Calculated properties

Si on N's site in β-Si3N4 (space group P63/m) (charge 0, spin 1/2, on the N site with 3 Si at a mean 1.73 Å, about C3h symmetry, nucleus: N with 3 Si at 1.76 Å, 2.83 Å from the atom with the most spin, mean of 2 alike) was studied in PBEsol on HSE06 geometries (remark: this charge is never the stable one), where its ¹⁴N Fermi contact hyperfine constant equals 20.4 MHz, its ¹⁴N anisotropic hyperfine constant b (A∥ = a + 2b) equals 4.55 MHz, its ¹⁴N nuclear quadrupole coupling constant equals -2.00 MHz and its spin-up minus spin-down electron count in the atom's Voronoi cell equals 0.100 electrons.